DFT results

regular Si-Si bond with added H and OH near the interface of SiO2 on Si0.5Ge0.5(001) strained to Si, Si0.5Ge0.5 side of interface 1, d = 1.6 Å; HSE06 (remark: one site in one model; one charge is only metastable; a lower structure may be missing; its depth differs with its charge; this method missed its lab check); thermodynamic charge transition level ε(+2/0) referenced to the Si0.5Ge0.5 valence band maximum -0.54 eV